First-principles data

With PBEsol on rescaled RPBE geometries, we obtain for P trapped at a vacancy in Co (space group Fm-3m) (ferromagnetic) (remark: not checked against measurements) a log10 of the vacancy concentration per host atom required to trap 50% of the P at 100 °C of -60.9, a log10 of the vacancy concentration per host atom required to trap 50% of the P at 400 °C of -33.9 and a log10 of the vacancy concentration per host atom required to trap 50% of the P at 800 °C of -21.4. With RPBE, we obtain for a single bismuth adatom at a close-packed step of Cu(100) (remark: the same calculation in r2SCAN+rVV10 missed its lab check on metal adatoms) an E_ads at the step foot (vs. free atom, negative = bound) of -2.983 eV. Calculations on O-site Cl complexed with Ga-site Zn in monoclinic Ga2O3 (charge +1, spin 1/2, on the Ga site with 4 O at a mean 1.84 Å and the O site with 3 Ga at a mean 1.91 Å, about C1 symmetry, nucleus: O with 2 Ga at 1.90 to 2.01 Å and 1 Zn at 1.93 Å, with the most spin) with HSE yield a ¹⁷O isotropic hyperfine coupling constant of -72.9 MHz, an anisotropic ¹⁷O hyperfine coupling constant b (A∥ = a + 2b) of -101 MHz, a nuclear quadrupole coupling constant of ¹⁷O of -8.15 MHz, a η_Q of 0.38, a spin density integrated over the atom's Voronoi cell of 0.637 electrons and a l = 0 projected spin population in the atom's PAW sphere of 0.013 electrons. With transition-state theory on r²SCAN+rVV10, we obtain for a single Zr adatom at an A step (with a square microfacet) of Os(0001) (remark: this method missed its lab check on barriers) a per-path rate constant for adatom hopping on the terrace at 25 °C of 690000 s⁻¹, a per-path rate constant for adatom hopping on the terrace at 100 °C of 1.4e+07 s⁻¹, a per-path rate constant for adatom hopping on the terrace at 250 °C of 4.6e+08 s⁻¹ and a per-path rate constant for adatom hopping on the terrace at 400 °C of 3.2e+09 s⁻¹. Calculations on the reactant complex of the gas-phase protolysis Rh(CH3O)2F4 + CH3OH → Rh(CH3O)3F3 + HF (quartet) with ωB97M-V//ωB97X-D3(BJ) (remark: not checked against measurements) yield an enthalpy at 298 K with respect to the infinitely separated reactants of -58.2 kJ mol⁻¹. With r²SCAN on r²SCAN+rVV10 geometries, we obtain for a surface Si atom (bonded to 3 Si, and to Ta of the adsorbate; 0.2 Å below the adsorbate-free surface's top heavy atom) beside reacted Ta(NtBu)(NEt2)3 (split into C12H29N3Ta (on Si) and C4H10N (on Si)) on p(2×2) asymmetric-dimer reconstruction of clean Si(100) (adsorbate coverage of 0.42 per nm²) (remark: other products may be lower) a ground-state partial charge on Si from Bader analysis of -0.32 e and a final-state partial charge on Si from Bader analysis, including the charge of the core hole of -1.27 e. Calculations on a free-standing (201) film of 8 cation layers cut from antipolar orthorhombic (Pbca) Hf0.5Zr0.5O2 (indexed on a 10.0 × 5.2 × 5.1 Å cell, Hf and Zr in alternate planes, with 3 H2O taken up on each face per 75 Å² cell) with r²SCAN+rVV10 (remark: the same calculation in HSE06 missed its lab check; sensitive to the arrangement of H; the k-mesh can miss a band edge) yield an ionization energy from the bulk VBM at the surface with the higher vacuum level of 7.30 eV and an ionisation energy from the bulk band edge (face with the lower vacuum level) of 6.95 eV. Calculations on Si-site P complexed with Si-site Sc in 4H-SiC (space group P63mc) (4H polytype, charge +1, spin 1/2, on the quasi-cubic site of Si and the quasi-cubic site of Si, about C1 symmetry, nucleus: Si with 4 C at 1.86 to 1.90 Å, 1.88 Å from the atom with the most spin) with HSE (remark: the isotropic part lacks core polarization) yield an isotropic hyperfine interaction with the ²⁹Si nucleus of 26.9 MHz and an anisotropic part b of the silicon-29 hyperfine interaction (where A∥ = a + 2b) of -0.49 MHz.